Computed values

* Fe_Mo + H adatom pair in a suspended 2H-MoS2 monolayer: rev-vdW-DF2 (remark: a lower bound, as the guest's own compounds aren't counted; not checked against measurements) formation energy in the neutral charge state (Mo-rich, bcc Fe and H2 gas as the Fe and H reservoirs) 3.08 eV, formation energy in the neutral charge state (S-rich, bcc Fe and H2 gas as the Fe and H reservoirs) 0.41 eV
* Mo_i (intralayer) in free-standing monolayer 2H-WSe2: DFT-HSE06 (remark: the same atoms are lower as another defect; not checked against measurements) E_form (neutral, bcc Mo reference) 5.13 eV